Calculations on cubic TiNbFe$_{4}$ (#216) with r2SCAN yield a Ti 3d projected DOS at the Fermi level (states/eV per Ti atom) of 0.89, a Nb 4d projected DOS at the Fermi level (states/eV per Nb atom) of 1.18 and a Fe 3d projected DOS at the Fermi level (states/eV per Fe atom) of 0.57.
With r2SCAN, we obtain for hexagonal Sc$_{3}$Mg$_{3}$Pd$_{2}$ (#189) a Sc 3d projected DOS at the Fermi level (states/eV per Sc atom) of 0.98 and a Pd 4d projected DOS at the Fermi level (states/eV per Pd atom) of 0.083.
With r2SCAN+rVV10, we obtain for monoclinic PdZrTe$_{3}$ (#11) a Pd 4d projected DOS at the Fermi level (states/eV per Pd atom) of 0.58, a Zr 4d projected DOS at the Fermi level (states/eV per Zr atom) of 0.58, a Te 5s projected DOS at the Fermi level (states/eV per Te atom) of 0.017 and a Te 5p projected DOS at the Fermi level (states/eV per Te atom) of 0.58.
With r2SCAN, we obtain for orthorhombic Ti$_{3}$Ta$_{2}$MoB$_{4}$ (#38) a Ti 3d projected DOS at the Fermi level (states/eV per Ti atom) of 0.94, a Ta 5d projected DOS at the Fermi level (states/eV per Ta atom) of 0.57, a Mo 4d projected DOS at the Fermi level (states/eV per Mo atom) of 0.44 and a B 2p projected DOS at the Fermi level (states/eV per B atom) of 0.11.
Calculations on BaNi4P2 (R-3m) with r2SCAN yield a Ba 5d projected DOS at the Fermi level (states/eV per Ba atom) of 0.67, a Ni 3d projected DOS at the Fermi level (states/eV per Ni atom) of 0.94 and a P 3p projected DOS at the Fermi level (states/eV per P atom) of 0.57.
With r2SCAN, we obtain for trigonal YPdPtIn (#164) an Y 4d projected DOS at the Fermi level (states/eV per Y atom) of 0.67, a Pd 4d projected DOS at the Fermi level (states/eV per Pd atom) of 0.20, a Pt 5d projected DOS at the Fermi level (states/eV per Pt atom) of 0.19, an In 5s projected DOS at the Fermi level (states/eV per In atom) of 0.048 and an In 5p projected DOS at the Fermi level (states/eV per In atom) of 0.79.
Calculations on orthorhombic SrIrGe$_{2}$ (#63) with r2SCAN yield a Sr 4d projected DOS at the Fermi level (states/eV per Sr atom) of 0.36, an Ir 5d projected DOS at the Fermi level (states/eV per Ir atom) of 0.47, a Ge 4s projected DOS at the Fermi level (states/eV per Ge atom) of 0.037 and a Ge 4p projected DOS at the Fermi level (states/eV per Ge atom) of 0.37.
With r2SCAN, we obtain for tetragonal Pd$_{7}$AlP$_{2}$Te$_{2}$ (#139) a Pd 4d projected DOS at the Fermi level (states/eV per Pd atom) of 0.14, an Al 3p projected DOS at the Fermi level (states/eV per Al atom) of 0.19, a P 3p projected DOS at the Fermi level (states/eV per P atom) of 0.29, a Te 5s projected DOS at the Fermi level (states/eV per Te atom) of 0.022 and a Te 5p projected DOS at the Fermi level (states/eV per Te atom) of 0.56.
Calculations on monoclinic Sc$_{2}$NiSi (#11) with r2SCAN yield a Sc 3d projected DOS at the Fermi level (states/eV per Sc atom) of 0.21, a Ni 3d projected DOS at the Fermi level (states/eV per Ni atom) of 0.11 and a Si 3p projected DOS at the Fermi level (states/eV per Si atom) of 0.13.
Calculations on monoclinic Mg$_{2}$Mn$_{3}$TiS$_{8}$ (#12) with r2SCAN yield a Mn 3d projected DOS at the Fermi level (states/eV per Mn atom) of 0.33, a Ti 3d projected DOS at the Fermi level (states/eV per Ti atom) of 0.30 and a S 3p projected DOS at the Fermi level (states/eV per S atom) of 0.20.
With r2SCAN, we obtain for Zn3GaO4 (I-42m) a Zn 3d projected DOS at the Fermi level (states/eV per Zn atom) of 0.001, a Ga 4s projected DOS at the Fermi level (states/eV per Ga atom) of 0.11, a Ga 4p projected DOS at the Fermi level (states/eV per Ga atom) of 0.068 and an O 2p projected DOS at the Fermi level (states/eV per O atom) of 0.047.
Calculations on tetragonal CaLaAu$_{4}$ (#119) with r2SCAN yield a Ca 3d projected DOS at the Fermi level (states/eV per Ca atom) of 0.29, a La 5d projected DOS at the Fermi level (states/eV per La atom) of 0.85, a La 4f projected DOS at the Fermi level (states/eV per La atom) of 0.079 and an Au 5d projected DOS at the Fermi level (states/eV per Au atom) of 0.048.